Computed values

With PET-OMat-S+D3(BJ) (machine-learned potential), we obtain for BiSbSe2 in P3m1 a polycrystalline shear modulus in the Voigt-Reuss-Hill approximation of 18.37 GPa, a VRH Young's modulus of 47.24 GPa, a second-order elastic constant C11 of 70.51 GPa, a second-order elastic constant C12 of 23.93 GPa, a second-order elastic constant C13 of 26.75 GPa and a second-order elastic constant C33 of 43.28 GPa.
With PW91, we obtain for AgAlSb4O12 in P2/m (sheared by +6.75% between the [100] and [010] axes) a near-Fermi-level density of states (DOS, window half-width ≈ 0.4 eV) of 0.066 states/eV per atom.